crystal  system  method  a [Å]  average nearest-neighbour interatomic distance [Å]  out-of-plane distance between the outermost atoms [Å]  mean Te–neighbor distance (3 nearest neighbors) [Å]
NbSTe  sheet  PBEsol  3.473  2.564  3.354  2.799